Simulation summary

With ωB97M-V//ωB97X-D3(BJ), we obtain for gaseous ZrClBr2 (name: dibromochlorozirconium) (remark: a ground state's spin is unsure) a Zr 4d share of the extra electron's orbital in the relaxed anion of 83 %, a Br 4p share of the extra electron's orbital in the relaxed anion of 11 %, a share of the extra electron's orbital in the relaxed anion that lies outside the free atoms' occupied shells of 6 % and a root-mean-square radius of the extra electron's orbital in the relaxed anion of 1.6 Å.
With RPBE//rev-vdW-DF2, we obtain for the CH₂C* + O* → CHC* + OH* step on the (101̄5) surface of Ru (remark: not checked against measurements) a reaction energy (each species adsorbed separately) of -0.15 eV.
With r2SCAN + one-dimensional multiphonon theory with HSE06 coupling, we obtain for antimony at the aluminum position in corundum (aluminium oxide) (net magnetization 1 μB (q = +1), 0 μB (q = 0)) (remark: one charge is never the lowest (negative U); other routes probably dominate; such values missed their lab check badly, and real capture can be far faster) a direct multiphonon capture cross-section at 300 K (electron capture at charge +1) of 1.5e-20 cm².
Calculations on gold at the aluminum position in copper dialuminide in I4/mcm, #140 (rich conditions defined by equilibrium with the elemental solids or by vacancy formation energies falling to zero, other intermetallic or compound phases disregarded) with RPBE on r2SCAN geometries (remark: not checked against measurements) yield a solution energy (Cu-rich, Au from bulk Au) of -0.13 eV and a solution energy (Al-rich, Au from bulk Au) of 0.10 eV.
Calculations on wurtzite-structure AlN containing 12.5 at.% magnesium and 12.5 at.% zirconium relative to total cations (zero stress, one Al₃₆Mg₆Zr₆N₄₈ special quasirandom structure (SQS)) with LDA (remark: not checked against measurements) yield a lattice constant a of 3.199 Å and a lattice constant c of 4.952 Å.
With TASK on r2SCAN geometries, we obtain for InP (F-43m) with Be on 3.12% of the In sites (6.1×10²⁰ cm⁻³) (periodic array of neutral dopants, at the undoped r2SCAN+rVV10 lattice, no spin-orbit coupling) (remark: the same calculation in HSE06 missed its lab check) a calculated change in the band gap (undoped host with as many holes in jellium) of 0.015 eV, a rise of the absorption edge (undoped host with as many holes in jellium) of 0.343 eV, an optical effective mass (undoped host with as many holes in jellium) of 0.500 m_e and a unscreened plasma energy (undoped host with as many holes in jellium) of 1.30 eV.
Calculations on gas-phase silyl group transfer between SiH₂Cl₂ and SiH₄ producing SiH₃SiH₂Cl and HCl with CCSD(T)//ωB97X-D3(BJ) (remark: not checked against measurements) yield an activation enthalpy at 298 K (from separated reactants, singlet path) of 242.7 kJ/mol.
Calculations on the reaction Rh(C2H5)F2* → RhF2* + C2H5* on Al/Rh-terminated RhAl(110) with rev-vdW-DF2 (remark: this method missed its lab check) yield an activation barrier from the adsorbed reactant of 1.11 eV.
Calculations on the etch step (*O)2Si(OH)2 + HF(g) → (*O)2SiF(OH) + H2O(g) (HF replacing OH) on amorphous SiO₂ surface with an OH density of 4.1 nm⁻² (Si site, starting Si-O bonds (Å): 1.60, 1.63, 1.64, 1.64, cell 1.45 nm²) with r2SCAN+rVV10 (remark: one patch of a glass that a learned potential made; one site of one small amorphous model; the surface is metastable, as it has a lower form) yield a Bader charge of the reacting Si atom at the transition state of 3.34 e, a Bader charge of the reacting O atom at the transition state of -1.41 e, a Bader charge of the reacting F atom at the transition state of -0.80 e and a Bader charge of the reacting H atom at the transition state of 0.69 e.
With r2SCAN, we obtain for an ordered alloy with Zn on 1 of 8 Al sites in AlN in P63mc (wurtzite structure, neutral Al7ZnN8 cell of symmetry P3m1, in shear on (10-10) along [-12-10], other stresses relaxed) a strain normal to the plane (at 1.4% shear strain) of 0.0 %, a strain normal to the plane (at 3.5% shear strain) of 0.2 %, a strain normal to the plane (at 7% shear strain) of 0.6 %, a strain normal to the plane (at 10.5% shear strain) of 1.0 %, a strain normal to the plane (at 14% shear strain) of 1.6 % and a strain normal to the plane (at 17.5% shear strain) of 2.1 %.
Calculations on dissociation of adsorbed MoOCl₄ into MoOCl₃* and Cl* on Si-terminated t-MoSi₂(112) (tetragonal) with RPBE//rev-vdW-DF2 (remark: the surface itself rearranges; the barrier may be too low, as DFT didn't follow the whole path; it probably has a faster way to split) yield an activation barrier from the adsorbed reactant of 0.07 eV and an energy of the transition state relative to the gas-phase reactant of -1.48 eV.
With harmonic transition-state theory on RPBE//rev-vdW-DF2, we obtain for the surface reaction of acac ligands with adsorbed CH₃OH to adsorbed Hacac and CH₃O on Mo(111) (Hacac: acetylacetone (enol), acac: acetylacetonate) (remark: the saddle has no imaginary mode on a rigid slab) a log10 of the forward rate constant in s⁻¹ (200 °C, per site at unit coverages) of 10.4, a log10 of the forward rate constant in s⁻¹ (300 °C, per site at unit coverages) of 10.7, a log10 of the forward rate constant in s⁻¹ (400 °C, per site at unit coverages) of 10.9 and a log10 of the backward rate constant in s⁻¹ (300 °C, per site at unit coverages) of 12.4.
Calculations on monolayer WS2 on a polar monolayer of CuInP2Se6 (2×2 on 1×1 cells, the polar layer strained to fit, the polar layer's dipole away from WS2, which lies on its side without the Cu) with HSE06 on r2SCAN+rVV10 geometries (remark: not checked against measurements) yield a calculated band gap of 1.93 eV.
With PBEsol, we obtain for RP Sr₂TiO₄ ((001)-oriented film under -1% biaxial strain, space group I4/mmm) (remark: not checked against measurements) a lowest zone-center optical phonon (28-atom cell, no LO-TO splitting) of 72 cm-1 and a highest zone-center optical phonon (28-atom cell, no LO-TO splitting) of 846 cm-1.
Calculations on arsenic at the silicon position in 4H-carborundum (4H polytype, charge +1, on the Si site with 4 C at 1.88 to 1.89 Å, atom: C with 3 Si at 1.90 to 1.91 Å and 1 As at 1.92 Å, 1.9 Å from the defect) with PBEsol ΔSCF on r2SCAN geometries (remark: such values missed their lab check) yield a core-level C 1s binding-energy shift (relative to the same site in the perfect crystal) of 1.05 eV and a core-level C 1s binding-energy shift (relative to the mean over C's sites in the perfect crystal) of 1.03 eV.
With rev-vdW-DF2, we obtain for Rh(211) with adsorbed OSiO (remark: this method missed its lab check) a formation energy (against H2O(g), SiH4(g) and H2(g)) of -2.80 eV.